Computed values

We ran SevenNet-l3i5+D3(BJ) (machine-learned potential) on tetragonal AlInCaSe4 (#82) (+2% biaxial (100) strain at constant perpendicular cell length) and found that its E_strained − E_unstrained is 3.995 meV per atom and its ⟨σ∥⟩ (tension positive) is 1.081 GPa.

When orthorhombic Al2Ni2PtCu (#38) (uniaxial [001] strain of +1.6%) is calculated with PET-OMat-S (machine-learned potential), the E_strained − E_unstrained is 1.125 meV per atom and the uniaxial stress (+ tensile, − compressive) is 1.838 GPa.